Simulation summary

crystal	space group	system	theory	remark	isotropic ³¹P hyperfine coupling constant [MHz]	axial hyperfine parameter b of phosphorus-31 (with A∥ = a + 2b) [MHz]
zinc-blende GaP	-	native Ga interstitial, charge 0, spin 1/2, about Cs symmetry, nucleus: P with 4 Ga at 2.33 to 2.36 Å, 5.16 Å from the atom with the most spin	DD-PBE0 on HSE06 geometries	this charge is never the stable one; the state is in doubt; the isotropic part lacks core polarization	51.9	3.91
ZB InP	-	P-site vacancy, charge +2, spin 1/2, about C3v symmetry, nucleus: P with 4 In at 2.51 to 2.59 Å, 2.51 Å from the atom with the most spin, mean of 3 alike	DD-PBE0 on HSE06 geometries	this charge is never the stable one; the isotropic part lacks core polarization	4.41	6.73
4H-SiC	P6_3mc	pair made of a C-site vacancy and substitutional P on the C site, 4H polytype, charge 0, spin 1/2, on the hexagonal site of C and the quasi-cubic site of C, about Cs symmetry, nucleus: P with 4 Si at 2.14 to 2.26 Å, part of the defect, 3.4 Å from the atom with the most spin	PBEsol on HSE06 geometries	this charge is never the stable one; the isotropic part lacks core polarization; in a test radical the isotropic part was over 25% off the all-electron value	-20.7	-1.07